DFT results

crystal; system; functional; remark; result
α-cristobalite SiO2(101) with a surface fluorine density of 4.9 nm⁻²; etch step (*O)3SiF + COF2(g) → (*O)2SiF2 + *OCOF (COF2 breaking the Si-O back bond), periodic slab with a lateral area of 1.63 nm²; transition-state theory on r2SCAN+rVV10; this method missed its lab check on barriers; "log10 of the rate of passage through the TS in s⁻¹ per free site from the gas-phase reactant at 1 Torr and 25 °C -26.3; log10 of the rate of passage through the TS in s⁻¹ per free site from the gas-phase reactant at 1 Torr and 250 °C -14.7; log10 of the rate of passage through the TS in s⁻¹ per free site from the gas-phase reactant at 1 Torr and 600 °C -8.3; log₁₀[k(25 °C)/s⁻¹] for reaction from the adsorbed complex -20.7; log₁₀[k(250 °C)/s⁻¹] for reaction from the adsorbed complex -7.3; log₁₀[k(600 °C)/s⁻¹] for reaction from the adsorbed complex -0.1"
H-terminated Si(100)-(2×1) (one H per dimer atom); etch step (*Si)2(*SiH)SiBr + H2O(g) → (*Si)2SiBr(OH) + *SiH2 (H2O breaking the Si-Si dimer bond), periodic slab with a lateral area of 1.18 nm²; transition-state theory on rev-vdW-DF2//r2SCAN+rVV10; r2SCAN+rVV10 missed its lab check on barriers; "log10 of the rate of passage through the TS in s⁻¹ per free site from the gas-phase reactant at 1 Torr and 25 °C -16.7; log10 of the rate of passage through the TS in s⁻¹ per free site from the gas-phase reactant at 1 Torr and 250 °C -8.6; log10 of the rate of passage through the TS in s⁻¹ per free site from the gas-phase reactant at 1 Torr and 600 °C -4.2; log₁₀[k(25 °C)/s⁻¹] for reaction from the adsorbed complex -11.0; log₁₀[k(250 °C)/s⁻¹] for reaction from the adsorbed complex -1.5"